Calculated properties

Crystal, Space group, System, Method, Remark, Result
HfSiO4, I41/amd, "Mg migration by the interstitial mechanism, zircon-type, charge +2", HSE, -, migration barrier (along [0 0 1]) 0.33 eV
BaAg4In6, P-6m2, "Ba migration by the vacancy mechanism, path: the easiest", r²SCAN on a learned potential's paths, -, migration barrier 2.78 eV
ZnO, -, "Cᵢ diffusion, q = +4", RPA+ on HSE06's orbitals, this method missed its lab check, migration barrier (within the (0 0 1) plane) 1.50 eV
ordered crystalline InGaZnO₄, -, "Geᵢ diffusion, q = +2", HSE, -, migration barrier (along [0 1 0]) 1.63 eV
Si, -, "Beᵢ diffusion, q = +2", HSE, "The lowest form's or the saddle's largest moves, in the smaller cell and then in HSE06, add up to over 0.8 Å, so HSE06's value is less sure", migration barrier (in all three dimensions) 0.05 eV
YbB4, P4/mbm, "B migration by the vacancy mechanism, path: the easiest", r²SCAN on a learned potential's paths, -, migration barrier 0.51 eV
ordered zinc-blende InGaAs₂, -, "Clᵢ diffusion, q = +1", HSE, not checked against measurements, migration barrier (within the (0 0 1) plane) 1.21 eV
Ag₃(NO₃)₂(N₃), #36, "migration of the silver vacancy, ion charge: 1, path: the easiest", r²SCAN on a learned potential's paths, -, migration barrier 0.35 eV